Task: estimate the r²SCAN+rVV10 with HSE06 band edges result for P6/mmm LaGa2(0001) on P63/mmc GaSe(0001) (remark: this method failed a lab check: a barrier's change between two metals on one substrate).
Answer: electron barrier 0.792 eV and hole barrier 1.00 eV

Q: What does r²SCAN give for orthorhombic ScFe6Ga6 in Immm?
A: The formation energy is -0.28 eV per atom.

Task: estimate the r²SCAN+rVV10 result for the Cd(10-10) [P6_3/mmc]/ZnSe(110) [F-43m] interface (remark: this method failed a lab check: work of separation).
Answer: work of separation 0.569 J/m²

Task: estimate the r²SCAN+rVV10 result for BL YCl3 (remark: this method failed a lab check: normal stiffness).
Answer: normal stiffness 33.4 GPa/nm